Calculated properties

| Compound | System | Method | Remark | Isotropic hyperfine coupling constant of ⁶⁷Zn [MHz] | Axial component (A∥ − A_iso)/2 of the ⁶⁷Zn hyperfine tensor [MHz] |
|---|---|---|---|---|---|
| wurtzite ZnO | F–vacancy defect pair (F_O–Va_Zn), charge +1, spin 1, about Cs symmetry, nucleus: Zn with 4 O at 1.94 to 2.01 Å, 2.01 Å from the atom with the most spin, mean of 2 alike, the lower in isotropic coupling's size of 2 such | HSE | the isotropic part lacks core polarization | -9.43 | 1.15 |